DFT results

Task: estimate the r2SCAN+U result for CsRb2MoO5 (cesium rubidium molybdenum oxide) [No. 140].
Answer: formation energy -1.91 eV/atom

Task: estimate the r2SCAN+rVV10 result for K2WO3 [Immm].
Answer: formation energy -1.96 eV/atom

Q: What does HSEsol give for Sn8In31SbS32 [No. 146]?
A: The formation energy is -0.57 eV/atom.

Q: What does r²SCAN give for TaTi2Li5Si3O15 [No. 67]?
A: The formation energy is -2.94 eV/atom.

Q: What does r2SCAN+U give for Ba7SrMn4O12 [Pm]?
A: The formation energy is -2.58 eV/atom.

Task: estimate the r²SCAN result for Ca6FeCrN6 (calcium iron chromium nitride) [No. 146].
Answer: formation energy -1.00 eV/atom

Task: estimate the r²SCAN result for CuMoN2 (copper molybdenum nitride) [No. 187].
Answer: formation energy -0.17 eV/atom

Task: estimate the r²SCAN result for Zr2CSb2 [P-3m1].
Answer: formation energy -0.68 eV/atom

Q: What does r²SCAN give for La2Sn3Bi5 intermetallic [No. 65]?
A: The formation energy is -0.42 eV/atom.

Task: estimate the r2SCAN+U result for FeLiAs2O7 [No. 5].
Answer: formation energy -1.68 eV/atom

Q: What does r²SCAN give for Ni3InGa3 intermetallic [No. 164]?
A: The formation energy is -0.28 eV/atom.

Task: estimate the r2SCAN+rVV10 result for K2MoO(O2)F4 [Cmc21].
Answer: formation energy -2.46 eV/atom

Task: estimate the r2SCANh result for Ca4SnAs4 (calcium tin arsenide) [No. 114].
Answer: formation energy -1.10 eV/atom

Task: estimate the r2SCAN+rVV10 result for Ga2Cu3La5Si3BrF [No. 160].
Answer: formation energy -1.18 eV/atom

Q: What does r2SCAN+rVV10 give for ordered ThTe0.5Se1.5 [No. 31]?
A: The formation energy is -1.91 eV/atom.

Task: estimate the r2SCAN+rVV10 result for Li5GeS2 [No. 164].
Answer: formation energy -1.19 eV/atom